Calculated properties

Formula; Case; Theory; Remark; Nuclear quadrupole coupling constant C_Q of ⁷¹Ga [MHz]
a-In-Ga-O (cation ratio In:Ga = 1:5); Ga atom (bonded to 4 O at 1.82 to 1.87 Å) (the highest in coupling of 3 such), no defects, quench #4; LAK on r²SCAN geometries; "such values missed their lab check; a learned potential made the glass"; 18.9